Calculated properties

crystal, symmetry, functional, mean atomic volume [Å³/atom]
tetragonal CaRhP, I41md, TM, 18.8